Calculated properties

CaCuP [P63/mmc], interstitial P, in the growth that favours it most by r²SCAN with HSE06 band edges (remark: further charges may be stable) -> formation energy (EF = Eg/2) 1.13 eV
CaSc₂O₄ [Fd3̄m], native Sc interstitial, in the growth that favours it most by r²SCAN with HSE06 band edges (remark: further charges may be stable) -> formation energy (EF = Eg/2) -2.52 eV
delafossite YCuO₂ [R3̄m], interstitial H, in the growth that favours it most by r²SCAN with HSE06 band edges -> formation energy (EF = Eg/2) 1.74 eV
CuGa₃As₂Te₂ [P4̄m2], Te vacancy, in the growth that favours it most by r²SCAN+rVV10 with HSE06 band edges (remark: further charges may be stable) -> formation energy (EF = Eg/2) 2.09 eV
zinc-blende CdTe [F-43m], Ni on Cd's site, in the growth that favours it most by r²SCAN+rVV10 with HSE06 band edges (remark: further charges may be stable) -> formation energy (EF = Eg/2) 0.83 eV
La₂Cu₂O₂TeS [P4mm], N at the S position, in the growth that favours it most by r²SCAN with HSE06 band edges (remark: further charges may be stable) -> formation energy (EF = Eg/2) 3.08 eV
AlN, native Al interstitial, in the growth that favours it most by r²SCAN with HSE06 band edges -> formation energy (EF = Eg/2) 5.98 eV
Mg₂AsN₃ [Cmc2₁], As-on-N antisite, site 8b at 0.15 0.19 0.41, in equilibrium with the phases into which the crystal would decompose by r²SCAN with HSE06 band edges (remark: further charges may be stable) -> formation energy (EF = Eg/2) 2.84 eV